According to HSE06, vanadium incorporated on the Ti sublattice in MgTiCu$_{4}$In$_{2}$ (space group No. 123) (1-in-4 replacement) has a N(E) within ~0.4 eV of E$_{F}$ of 0.272 states/eV per atom. At the r²SCAN level, Rb$_{2}$TaF$_{2}$Br$_{4}$ (space group No. 12) shows a N(E) within ~0.4 eV of E$_{F}$ of 0.293 states/eV per atom. At the LAK level, Fe incorporated on the Cu sublattice in Cu$_{2}$Al$_{3}$ (space group No. 164) (1-in-12 replacement) shows a N(E) within ~0.4 eV of E$_{F}$ of 0.243 states/eV per atom. At the GGA-PBEsol level, the (110) surface of CrNi4 (space group I4/m) (11.7 Å film) shows an electron work function of 4.61 eV.